Simulation summary

With r2SCAN+rVV10, we obtain for gold(100)/cubic cesium lead bromide (100) (remark: this method failed a lab check: work of separation) a work of separation (WoS) of 0.661 J m⁻². Calculations on Sr₂Nb₅O₉(001)/sodium bromide (100) with r2SCAN+rVV10 (remark: this method failed a lab check: work of separation) yield a work of separation (WoS) of 0.991 J m⁻². With r2SCAN+rVV10, we obtain for the palladium(001)/yttrium orthosilicate (−111) interface (remark: this method failed a lab check: a work of adhesion's change between two substrates) an interfacial cleavage energy of 1.37 J m⁻², a work of adhesion (capped at twice the metal surface energy) of 1.37 J m⁻² and a contact angle (CA) of 110 deg. Calculations on lithium iodide (100)/ScAuSn(100) with r2SCAN+rVV10 yield a work of separation (WoS) of 0.381 J m⁻², a shortest nearest-neighbour distance across the interface of 2.76 angstrom and an interface dipole of -0.862 eV. With r2SCAN+rVV10, we obtain for strontium oxide (100)/tetragonal zirconia(001), fit 2 a work of separation (WoS) of 0.850 J m⁻², a shortest nearest-neighbour distance across the interface of 1.97 angstrom and an interface dipole of -1.80 eV. With r2SCAN+rVV10, we obtain for potassium zinc fluoride (110)/tetragonal barium titanate (110), fit 2 a work of separation (WoS) of 2.23 J m⁻², a shortest nearest-neighbour distance across the interface of 1.94 angstrom and an interface dipole of 0.542 eV. With r2SCAN+rVV10, we obtain for magnesium fluoride (110)/calcium orthogermanate (101), fit 2 a work of separation (WoS) of 0.941 J m⁻², a shortest nearest-neighbour distance across the interface of 1.94 angstrom and an interface dipole of 1.54 eV. Calculations on hexagonal cobalt(10-10)/zirconium digermanide (010) with r2SCAN+rVV10 yield a work of separation (WoS) of 3.85 J m⁻², a shortest nearest-neighbour distance across the interface of 2.39 angstrom and a contact potential of 1.12 eV.